Calculated properties

| Compound | Case | Theory | Remark | Distance between the attacked Mg and the leaving O [Å] | Internuclear distance r between the attacked magnesium and the oxygen of the attacking molecule [Å] | Distance d(O–H) between the molecule's O and the H being transferred [Å] | Interatomic distance between the departing O and the migrating H [Å] |
|---|---|---|---|---|---|---|---|
| MgSiO3 (amorphous) | reaction Mg-O + H2O → Mg-OH + H-O of one molecule with one Mg-O bond, at one 3.04 Å bond picked as typical, with the attacked Mg bonded to 5 O, and the leaving O to 2 Si at angles of 77° and 149° to the bond, with the molecule beside it, before it reacts | r2SCAN+rVV10 | a learned potential made the glass; other bonds change too | 3.04 | 3.69 | 0.98 | 4.74 |